Simulation summary

clean h-La₂O₃(0001) surface, C atom (bonded to 3 H and C) of intact adsorbed EtSH, θ = 0.83 nm⁻² by HSE06 ΔSCF on r2SCAN+rVV10 geometries (remark: its lab check passed, but had no case like this; at best metastable, as a reacted form is lower; a little less sure, as it converged slowly) -> C 1s core ionization energy (relative to the vacuum level of the surface with no adsorbate, calibrated using one experimental peak) 290.11 eV
hydroxylated monoclinic HfO₂ (-111) facet with 2.3 terminal OH and 2.3 μ-OH groups per nm², C atom (bonded to 3 H and Si; one of 3 alike) of intact adsorbed SiMe3F, θ = 0.76 nm⁻² by PBEsol ΔSCF on r2SCAN+rVV10 geometries (remark: its lab check passed, but had no case like this; at best metastable, as a reacted form is lower) -> C 1s core ionization energy (relative to the vacuum level of the surface with no adsorbate, calibrated using one experimental peak) 290.04 eV
aqueous conversion of [Hf(C8H4O4)(OH)2(H2O)3] (distorted pentagonal bipyramidal, singlet, ligand bound by 2 carboxyl O) to [Hf(C8H4O4)(OH)2(H2O)2] (octahedral, singlet, ligand bound by 2 carboxyl O), balanced by liquid water; ligand, in any protonation state: phthalate by r2SCAN-D4/SMD//B3LYP-D4 with no outer waters (remark: not checked against measurements) -> ΔG°(25 °C) -5.0 kJ/mol
gaseous AlCl2(hmds), name: (bis(trimethylsilyl)amido)dichloroaluminium by ωB97X-D3(BJ) -> zero-point energy correction 6.362 eV
wurtzite ZnO (P6₃mc), complex formed by substitutional nitrogen on the oxygen site and substitutional sodium on the zinc site, charge +2, spin 1, about C1 symmetry, nucleus: O with 4 Zn at 1.93 to 1.98 Å, 2.99 Å from the atom with the most spin by r2SCAN on HSE06 geometries (remark: in a test radical the isotropic part was over 25% off the all-electron value) -> isotropic ¹⁷O hyperfine constant A_iso -3.64 MHz, ¹⁷O dipolar hyperfine coupling T (A∥ = a_iso + 2T) -1.62 MHz
amorphous In-Ga mixed oxide with a molar In-to-Ga ratio of 1:5, Ga atom (bonded to 5 O; to 4 O without the defect; 3.34 Å from the defect) at an O vacancy (charge +2; the missing O was bonded to 3 Ga; nearest metals Ga at 1.8 Å, Ga at 2.0 Å, Ga at 2.3 Å, Ga at 2.5 Å and Ga at 3.2 Å) by LAK on r2SCAN geometries (remark: such values missed their lab check; a learned potential made the glass; includes a lasting rearrangement of the glass) -> ⁷¹Ga quadrupolar coupling constant C_Q 25.6 MHz
amorphous multicomponent oxide with In, Ga and Zn cations in a mole ratio of 5:1:3, Zn atom (bonded to 5 O; 3.87 Å from the defect) at an O vacancy holding one H (charge +1; as H on metal; the missing O was bonded to 2 In and 2 Zn; nearest metals Zn at 1.8 Å, In at 2.2 Å, In at 2.2 Å, Zn at 2.9 Å and Zn at 3.5 Å) by DFT-r2SCAN (remark: not checked against measurements; a learned potential made the glass; without the cell's charged background, about 0.2 eV higher per unit of positive charge; with the core hole its sign may differ) -> initial-state ΔBE(Zn 1s) vs. the Zn mean in the defect-free film 0.05 eV, initial-state Zn 1s core-level binding energy shift relative to the same atom in the defect-free structure -0.01 eV
O_i point defect near the interface of a-HfO₂ on a-InGa₃Zn₂O₈, site 2.5 Å deep on the a-HfO₂ side of interface 1, coordination 2 Hf + 1 O for q = +2, 3 Hf + 1 Zn for q = -2 by HISS (remark: one site in one model; shallow levels aren't counted; includes a wider rearrangement of the stack; the defect moves or rebonds away from this site; its depth differs with its charge) -> lowest-formation-energy charge state with the Fermi level at the valence band edge of amorphous InGa₃Zn₂O₈ 2 e, stable charge state with the Fermi level at the conduction band minimum of a-InGa₃Zn₂O₈ -2 e
metal-ferroelectric-metal stack of (001)-oriented P4mm BaTiO₃ and Pt(001) electrodes at zero bias, 17 cation planes thick, ending in TiO2, fcc Pt strained to fit the film, abrupt single-domain model, with Al in place of all the outermost cations at its top interface, polarized toward the top interface, reached by spontaneous reversal from the opposite polarity by PBEsol on r2SCAN+rVV10 geometries (remark: the same calculation in HSE06 missed its lab check; carriers spilled into the film in r2SCAN+rVV10, so barriers and fields reflect a pinned band edge, not the interface) -> electron Schottky barrier height with polarization pointing away from the interface 0.22 eV, n-type Schottky barrier with polarisation pointing towards the interface -0.21 eV, Schottky barrier for holes ΦBp (P away from the contact) 1.59 eV, p-type SBH (polarization into the interface) 2.02 eV
interstitial Cl in amorphous In-Ga-Zn oxide (In:Ga:Zn = 1:1:4) by DFT-r2SCAN (remark: a learned potential made the glass; not checked against measurements; a lower hop is often missed; one hop doesn't show how mobile it is) -> σ_site of the lowest single-jump barrier for Cl migration, charge -1 0.68 eV
Si(100)-(2×1) surface with all dimers doubly occupied by F (one per dimer atom), one impact of a neutral 25 eV Xe atom, perpendicular incidence, target point 0.1 Å from the highest Si, line 0.59 Å from F lying 1.5 Å above the top and 0.10 Å from Si lying at the top, substrate at 0 K, depth zero at the host's highest atom and negative above it by r2SCAN molecular dynamics (remark: one trajectory, not a mean) -> lattice kinetic energy of the slab at time 1.3 fs 0.00 eV, lattice kinetic energy of the slab at time 11.6 fs 0.00 eV, lattice kinetic energy of the slab at time 22.4 fs 0.05 eV, lattice kinetic energy of the slab at time 33.6 fs 1.46 eV, lattice kinetic energy of the slab at time 36.1 fs 2.43 eV, lattice kinetic energy of the slab at time 46.2 fs 8.03 eV
MoO₂F₂* → MoOF₂* + O* on Mo(110) precovered with 10.7 CO/nm², slab cell with a surface area of 1.12 nm² by RPBE//rev-vdW-DF2 (remark: the layer rearranges into a higher form than its reference, and a lower one may exist; the clean surface was searched harder than the layer) -> transition-state energy relative to that on the clean surface, both referenced to the gas phase 3.81 eV
Si vacancy near the interface in a ZrO₂/SiO₂/Si(001) stack, in Si, d = 7.2 Å from interface 1 (top Si(001) face/SiO₂), site CN = 4 (Si) by DFT-HSE06 (remark: one site in one model; one charge is only metastable; a nearby site is lower; a lower state of another sort isn't counted; this method missed its lab check) -> ε(+2/+1) − E_VBM, Si -0.10 eV, EC − Et (+2/+1, Si) 1.23 eV, ε(+2/+1) − E_VBM, a-SiO₂ 3.88 eV, CTL (+2/+1) depth below the a-SiO₂ CBM 3.59 eV, ε(+2/+1) − E_VBM, a-ZrO₂ 3.00 eV, CTL (+2/+1) depth below the a-ZrO₂ CBM 2.06 eV
amorphous In-Zn mixed oxide with a molar In-to-Zn ratio of 1:1, O atom (bonded to 1 In and 2 Zn; 2.84 Å from the defect) at interstitial H (charge -1; as H on metal; nearest metals Zn at 1.6 Å, In at 2.0 Å, Zn at 2.4 Å, Zn at 2.7 Å and Zn at 3.1 Å) by DFT-r2SCAN (remark: such values missed their lab check; a learned potential made the glass; usually not the lowest form at this charge; includes a lasting rearrangement of the glass) -> electric quadrupole coupling constant C_Q of the O-17 nucleus 3.63 MHz, asymmetry ηQ of the quadrupole coupling tensor 0.85
rock-salt MgO, complex formed by substitutional titanium on the magnesium site and an interstitial hydrogen atom, charge 0, C3v symmetry, local vibrational mode: the highest of 2, mainly a stretch of Ti-H by DFT-r2SCAN -> fraction of the mode's kinetic energy localized on the defect's H atom 0.98, vibration angle of the defect's H atom from a ⟨111⟩ direction 4 °
the reactant complex of the gas-phase insertion GaF3 + SiHCl → Ga(SiHClF)F2, singlet by ωB97M-V//ωB97X-D3(BJ) (remark: not checked against measurements) -> 298 K enthalpy referenced to the isolated reactants -147.8 kJ/mol